DFT results

Calculations on MoCu [Pmmn] with SCAN+rVV10 yield a density of states within about 0.2 eV of the Fermi level of 0.556 states/eV per atom and a mean Fermi velocity of 4.533 10⁵ m/s.

Calculations on PdIn2 [I4/mcm] with DFT (r2SCAN) (remark: doubtful) yield a density of states within about 0.2 eV of the Fermi level of 0.349 states/eV per atom.

With DFT (LDA), we obtain for TiPtPd2 [P4/mmm] a density of states within about 0.2 eV of the Fermi level of 0.377 states/eV per atom and a mean Fermi velocity of 2.506 10⁵ m/s.

With SG4, we obtain for SrPdP [I41md] (-1% axial strain in the [100] direction) a density of states within about 0.2 eV of the Fermi level of 0.420 states/eV per atom, an energy relative to the unstrained cell of 0.653 meV/atom and a uniaxial stress, positive in tension of -0.938 GPa.

With hybrid DFT (HSE06), we obtain for NbMoPd [P4/nmm] ((001)-plane biaxial strain: -1%) a density of states within about 0.2 eV of the Fermi level of 0.477 states/eV per atom, an energy relative to the unstrained cell of 3.476 meV/atom and a mean in-plane stress, positive in tension of -3.538 GPa.

Calculations on ZrV2S3Se3 [P3m1] with r²SCAN+D3(BJ)+SOC yield a density of states within about 0.2 eV of the Fermi level of 0.460 states/eV per atom, a largest spin moment on one atom of 1.355 μB and a largest orbital moment on one atom, in size of 0.022 μB.

With DFT (r2SCAN), we obtain for Ga2AlAsSb2 [I-4m2] (-1% uniaxial strain along [110]) a density of states within about 0.2 eV of the Fermi level of 0.354 states/eV per atom.

With HSE12s, we obtain for LaYSeP [R3m] a density of states within about 0.2 eV of the Fermi level of 0.312 states/eV per atom and a mean Fermi velocity of 7.254 10⁵ m/s.